Calculated properties

When the etch reaction InF3(s) + 3 Hdmae(g) → In(dmae)3(g) + 3 HF(g) (dmae = 2-dimethylaminoethoxide) of InF3 bulk phase [R-3c] is calculated with rev-vdW-DF2//r2SCAN+rVV10 (remark: only r2SCAN+rVV10 has a lab check's verdict), the overall reaction energy per atom removed is 2.20 eV.